Calculated properties

MnZn4 (Im-3m), +1% uniaxial strain along [001] | DFT (PBE) (remark: not the ground state) | largest spin moment on one atom: 2.806 μB | energy relative to the unstrained cell: -0.503 meV/atom | uniaxial stress, positive in tension: -0.597 GPa
F6 Fe1 Ni1 Rb1 (#15) | PBE+U | largest spin moment on one atom: 4.420 μB
Ca4 Fe1 O8 Ta1 (#65) | DFT (PBEsol) | largest spin moment on one atom: 0.917 μB
O7 Rb1 Sb1 V2 (#13) | DFT (r2SCAN) | largest spin moment on one atom: 1.040 μB